Calculated properties

* Si(110) slab with H atoms on the remaining surface sites, band of the antisymmetric Sn-H stretch of SnH3 bonded to Si (one mode per cell) at the reacting site after the step SnH4(g) → SnH3* + H* (at two bonded surface atoms (bare Si and bare Si)), 1.3 nm² cell: r²SCAN+rVV10 (remark: the product may have lower forms) harmonic wavenumber 1898 cm-1, anharmonic wavenumber (Morse estimate) 1834 cm-1, harmonic wavenumber with D in place of H 1349 cm-1
* CH3CH(CH3)N* → CH3C(CH3)N* + H* on the Ni/Si-terminated NiSi(010) surface (lattice parameters b < a < c): harmonic transition-state theory on r²SCAN+rVV10//rev-vdW-DF2 (remark: the same calculation in rev-vdW-DF2 missed its lab check on barriers) log10 of the forward rate constant in s⁻¹ (200 °C) 3.0, log10 of the forward rate constant in s⁻¹ (300 °C) 4.8, log10 of the forward rate constant in s⁻¹ (400 °C) 6.0, log10 of the backward rate constant in s⁻¹ (300 °C, per site at unit coverages) 3.9
* α-AlF3(01-12) at its sixfold-coordinated site, reaction Al(CH3COO)2* + F* → Al vacancy + AlF(CH3COO)2(g) at a top Al atom (originally bonded to 6 F), 1.92 nm² cell: ωB97M-V//r²SCAN+rVV10 (remark: not checked against measurements; a state may be metastable) desorption energy of the etch product 6.84 eV
* adsorbate-free Al(111) surface, ordered monolayer of the alkyne C10H18 (R-C≡CH → RCC* + ½ H2, R = octyl), 3.63 molecules per nm², 1 per cell: r²SCAN+rVV10 on rev-vdW-DF2 geometries (remark: not checked against measurements; a thicker slab binds a little more weakly) reaction energy per molecule (from the uncoated surface and the gas, negative if favourable) -1.11 eV
* α-quartz SiO2 [P3221, trigonal], Li_i-B_Si associate, charge +1, spin 1/2, about C1 symmetry, nucleus: B with 3 O at 1.35 to 1.41 Å, part of the defect, 2.49 Å from the atom with the most spin: r²SCAN on HSE06 geometries (remark: in a test radical the isotropic part was over 25% off the all-electron value) isotropic ¹¹B hyperfine coupling a -0.57 MHz, axial ¹¹B hyperfine coupling b (A∥ = a + 2b) 1.14 MHz
* indium gallium zinc oxide (InGaZnO4) [P2/m, monoclinic], O_i-O_i associate, with its cations ordered, net spin 0 μB at charge 0 and 1 μB at charge -1, in a metastable form at charge 0: HISS (remark: it has rearranged away from the named sites; one charge is never the lowest (negative U); the pair isn't bound at some charges; this method missed its lab check) transition level above valence band (0/-1) 2.96 eV, transition level below conduction band (0/-1) 1.08 eV
* rutile GeO2 (P42/mnm) doped with Ta on 2.08% of the Ge sites (7.5×10²⁰ cm⁻³), periodic array of neutral dopants, at the undoped r2SCAN lattice, no spin-orbit coupling: LAK on r²SCAN geometries (remark: not checked against measurements; dopant states pin the Fermi level, so the carrier count is an estimate) shift on doping of the lowest level into which the conduction band edge splits (majority spin) 0.075 eV, spectral weight of the lowest level into which the conduction band edge splits (majority spin) 86 %, shift on doping of the second-lowest level into which the conduction band edge splits (majority spin) 0.205 eV, spectral weight of the second-lowest level into which the conduction band edge splits (majority spin) 12 %
* hydroxylated (-111)-oriented monoclinic HfO2 surface with 2.3 × 10¹⁴ terminal and 2.3 × 10¹⁴ bridging OH per cm², band of the O-H stretch of hydrogen-bonded OH bonded to two Hf (the highest in wavenumber of 3 such; one mode per cell) at the reacting site after the step O-H* + TiCl4 → O-TiCl3* + HCl, 1.3 nm² cell: r²SCAN+rVV10 (remark: not checked against measurements; the product may have lower forms) infrared intensity (per cell, field normal to the surface) 37 km/mol
* rupture of the Ga–N bond of Ga(OH)2(H2O)-NHGa(OH)2(H2O) (a molecular model of GaN) on attack by acetic acid in water, 3 further explicit waters, etchant at 1 mol/L, a path on which the metal first binds the new group: PBE0-D3(BJ)/SMD//B3LYP-D4 (remark: this method missed its lab check; the change with temperature is unreliable; the metal has fewer neighbors than in many solids, so may react far more easily than its film; the metal may hold too few waters; ωB97M-V's barriers on metals are below measured ones; forms with a further bridge, which can be much lower, were left out) log10 of the Eyring rate per bond in s⁻¹ (80 °C, 1 mol/L of etchant) 4.9
* •Si≡Si3 defect near the HfO2/Si(001) interface, 0.6 Å into the Si from interface 1, the upper (001) face of Si against HfO2, total charge 0, reaction: Si-H + HF → Si-F + H2: HISS (remark: one path at one site in one model; an end point may not be fully relaxed; more than one step, with one saddle converged; not checked against measurements) forward barrier 1.44 eV
* non-crystalline In-Ga oxide of metal composition In:Ga = 1:1, O atom (neighbours Ga at 1.92 Å (which has 6 O), In at 2.03 Å (4 O), In at 2.20 Å (6 O); 3.03 Å from the defect) at an O vacancy (charge 0; the missing O was bonded to 1 In and 2 Ga; nearest metals In at 1.3 Å, Ga at 1.6 Å, In at 3.5 Å, Ga at 3.5 Å and Ga at 3.5 Å): r2SCAN (remark: not checked against measurements; a learned potential made the glass; includes a lasting rearrangement of the glass; with the core hole its sign may differ) initial-state O 1s binding-energy shift (relative to its element's mean in the defect-free film) -0.39 eV, initial-state O 1s binding-energy shift (relative to the same atom without the defect) -0.41 eV
* unfunctionalized AlN(10-10), ordered monolayer of the carboxylic acid C7H5F9O2 (R-COOH → RCOO* + H*, R = 1H,1H,2H,2H-perfluorohexyl, H* on a surface anion), 2.59 molecules per nm², 2 per cell: BEEF-vdW on rev-vdW-DF2 geometries (remark: this kind of calculation missed its lab check; such changes were mostly too negative) change in work function on coating (the step in the vacuum level, with no band bending) -0.04 eV
* Au diffusion within the Σ5 symmetric tilt grain boundary with (210) boundary plane and [001] tilt axis in fcc Rh: r2SCAN (remark: this method missed its lab check) segregation energy from its most stable site in bulk Rh (negative if bound) -0.78 eV
* one extra Mn atom in 7% F fluorosilicate glass (SiOF), charge +2, Fermi level at mid-gap, mean over cells' lowest sites: r²SCAN+rVV10 on r²SCAN geometries (remark: not checked against measurements; the glass is a bond-switching model) solution energy (against bulk Mn) 1.93 eV, solution energy (against a free Mn atom) -1.53 eV
* antipolar o-Hf0.5Zr0.5O2 (Pbca) with 3.12% of cation sites occupied by Ba and 3.12% by W, stress-free, one quasi-random Hf15Zr15BaWO64 cell: HSE06 on r²SCAN+rVV10 geometries (remark: not checked against measurements) theoretical band gap (counting any defect levels) 3.50 eV
* gallium phosphide (GaP), Sc_Ga defect, with the pure elements as reservoirs: rev-vdW-DF2 with HSE06 band edges (remark: not checked against measurements) formation energy with Fermi level in mid gap -0.41 eV, most stable charge with Fermi level in mid gap 0.00 e
* bare NiAl(110), ordered monolayer of the carboxylic acid C12H22O2 (R-COOH → RCOO* + ½ H2, R = undec-10-enyl), 3.46 molecules per nm², 2 per cell: rev-vdW-DF2 (remark: this kind of calculation missed its lab check; such changes were mostly too negative) change in work function on coating -1.37 eV
* gaseous Fe(C17H23)2 (C17H23 has SMILES Cc1ccc(C)[c-]2c(C(C)C)cc(C(C)C)c12), from the crystal with space group P-1, 4 formula units per primitive cell: r²SCAN on an unrelaxed geometry taken from a crystal energy of the S = 1 state relative to the S = 0 state 93 kJ/mol, energy of the S = 2 state relative to the S = 0 state 194 kJ/mol
* SiO2 on strained Si0.5Ge0.5(001) lattice-matched in plane to Si, O atom (bonded to 2 Si at 1.62 to 1.65 Å with an angle of 150°; 3.2 Å from the defect's centre; 0.7 Å into the amorphous SiO2 from the interface) at a Si dangling bond (backed by three O) (charge 0; spin moment 1 μB; 3.2 Å into the amorphous SiO2 from the interface) in a stack: HSE06 ΔSCF (remark: atoms' shifts narrowly missed their lab check; one small model of the interface; the alloy is an ordered stand-in; the mean of any spin-split line) core-level O 1s binding-energy shift (relative to the mean line inside the amorphous SiO2 without the defect) -0.62 eV
* alpha-Al2O3 [R-3c], Ge on Al's site next to a vacancy of O, net spin 0 μB at charge +1 and 1 μB at charge 0: DD-r²SCAN transition level above valence band (+1/0) 6.86 eV, transition level below conduction band (+1/0) 3.29 eV
* non-crystalline Ga-Zn oxide of metal composition Ga:Zn = 5:1, O atom (neighbours Ga at 1.88 Å (which has 4 O), Ga at 1.88 Å (5 O), Ga at 2.05 Å (6 O)), defect-free, quenched sample 2, rearranged to a lower form, 1 eV broadening, energy scale calibrated to ZnO's measured peak: LAK with a full core hole on r²SCAN geometries (remark: not checked against measurements; a learned potential made the glass) peak cross-section of the O K-edge absorption (1st of 3 peaks) 1.15 Mb, peak cross-section of the O K-edge absorption (2nd of 3 peaks) 0.88 Mb, peak cross-section of the O K-edge absorption (3rd of 3 peaks) 0.34 Mb
* gaseous PCl2(NiPr2), name: dichloro(diisopropylamino)phosphine: B2GP-PLYP-D3(BJ)//ωB97X-D3(BJ) (remark: not checked against measurements) vertical ionization energy 8.83 eV, adiabatic electron affinity 0.81 eV, anion vertical detachment energy 3.15 eV
* hafnium zirconium oxide (HfZrO4) [Pc, monoclinic], Ti_Hf-Al_Zr associate, polar orthorhombic phase, Hf and Zr in alternate (001) planes, charge -2, spin 1/2, about C1 symmetry, nucleus: Zr with 7 O at 2.05 to 2.23 Å, 3.4 Å from the atom with the most spin: HSE06 (remark: hardly checked against measurements for such a metal; the isotropic part lacks core polarization) axial ⁹¹Zr hyperfine coupling b (A∥ = a + 2b) 0.28 MHz
* gas-phase ion-pair formation e⁻ + Te(tBu)Cl → Te(tBu)⁺ + Cl⁻ + e⁻: r²SCAN-D4//ωB97X-D3(BJ) (remark: not checked against measurements) thermochemical threshold energy at 0 K 7.04 eV
* thermal ALD recipe for RuAl on RuAl(110) (Al/Ru termination, pulse 1: Ru(acac)3, pulse 2: AlH(CH3)2), doses: 10 Pa for 2 s then 100 Pa for 10 s, with 5 s purges, acac: acetylacetonate: a mean-field microkinetic model on RPBE//rev-vdW-DF2 (worse than guessing on published processes) (remark: this model missed its lab check; the precursor already loosens a ligand as it lands; the model has no sink for the precursor's carbon, so any that stays limits growth; no growth of RuAl, with solid C favoured; that may be false, as this functional puts deposition too far uphill) net Al growth per cycle (100 °C) 0.00 atoms/nm², net Ru growth per cycle (100 °C) 0.00 atoms/nm², net Al growth per cycle (300 °C) 0.11 atoms/nm², net Ru growth per cycle (300 °C) 0.00 atoms/nm²
* Cu(acac)2 adsorbed on Al-terminated θ-CuAl2(001) precovered with 5.5 C2H5 per nm², 1.83 nm² cell, acac: acetylacetonate: r²SCAN+rVV10//rev-vdW-DF2 (remark: the same calculation in rev-vdW-DF2 missed its lab check on clean surfaces; the surface itself rearranges; the layer rearranges into a higher form than its reference, and a lower one may exist; an adsorbed state may be short-lived; it may split as it lands) adsorption energy (negative if bound) -1.21 eV
* non-crystalline In-Ga oxide of metal composition In:Ga = 3:1, O atom (bonded to 4 In; 3.18 Å from the defect) at an O vacancy holding one H (charge +1; as H on metal; the missing O was bonded to 3 In; nearest metals In at 2.2 Å, In at 2.5 Å, In at 2.6 Å, In at 2.8 Å and Ga at 3.0 Å): LAK on r²SCAN geometries (remark: such values missed their lab check; a learned potential made the glass) quadrupole coupling C_Q of ¹⁷O 3.78 MHz
* indium phosphide (InP), B_P defect, neutral, 2 unpaired electrons: PBEsol (partly with r²SCAN force constants) + T-matrix and Boltzmann transport (remark: the same calculation in r2SCAN missed its lab check; leaves out scattering by the defect's spin or reorientation; rough, as its electronic state depends on the k-points; sensitive to a small gap between the defect's levels) threshold defect concentration (lowering the lattice thermal conductivity at 300 K by 10%) 3.4e+18 cm⁻³, threshold defect concentration (lowering the lattice thermal conductivity at 300 K by 50%) 5.5e+19 cm⁻³
* H_i close to the Si(001)–Si4O5N2 boundary, 0.0 Å into the amorphous Si4O5N2 from interface 1, bonded to 1 Si at charge +1, bonded to 1 Si at charge -1, Fermi level at the VBM of Si, against H2 molecules: HISS (remark: one site in one model; includes a wider rearrangement of the stack; not converged with the cell's size; not checked against measurements) formation energy (charge -1) 1.04 eV
* ScF3(100), fivefold site, reaction Sc(SCH3)* + 2 F* → Sc vacancy + ScF2(SCH3)(g) at a top Sc atom (originally bonded to 5 F), 1.62 nm² cell: rev-vdW-DF2//r²SCAN+rVV10 (remark: not checked against measurements; includes a rearrangement of the surface; the vacancy's form may be peculiar to r2SCAN+rVV10) desorption energy of the etch product 5.36 eV
* the product complex of the gas-phase ligand exchange NbHF4 + SiH4 → NbH2F3 + SiH3F, singlet: PBE0-D3(BJ)//ωB97X-D3(BJ) (remark: not checked against measurements) enthalpy at 298 K relative to the separated reactants 22.9 kJ/mol
* Si2CN4 [Aea2, orthorhombic], As_i defect, with the pure elements as reservoirs: HSE06 (remark: a lower state may be missing; not checked against measurements) formation energy with Fermi level at valence band top (charge +3) -0.46 eV, formation energy with Fermi level at valence band top (charge +2) 0.28 eV